Calculated properties

monoclinic Br3Cu (C2/m); r2SCAN+D3(BJ); density 5.093 g/cm³; mean distance to the nearest neighbour 2.430 Å; lattice constant a 6.274 Å; lattice constant b 11.06 Å; lattice constant c 5.916 Å; β of the conventional cell 105.5 °
orthorhombic AlAuS3Sr (Cmcm); hybrid DFT (HSE06); density 5.120 g/cm³; mean distance to the nearest neighbour 2.467 Å; lattice constant a 3.747 Å; lattice constant b 14.14 Å; lattice constant c 9.983 Å; mean distance from the Al site to its 6 nearest neighbours 2.510 Å